Calculated properties

Crystal & Symmetry & Case & Functional & Strain perpendicular to the (0001) plane [%] \\
\hline
Ca-Pd compound CaPd$_5$ & P6/mmm & +1.6% biaxial strain parallel to (0001) & GGA-PBEsol & -1.129 \\
Cu-Al compound Cu$_2$Al$_3$ & P$\bar{3}$m1 & -1.6% biaxial strain parallel to (0001) & GGA-PBE & 0.734 \\
ScGe$_2$SbTe$_5$ & P3m1 & -1% biaxial strain parallel to (0001) & rev-vdW-DF2 & 0.814 \\
GaAlO3 & R32 & -1% biaxial strain in the (0001) plane & GGA-PBEsol & 0.652 \\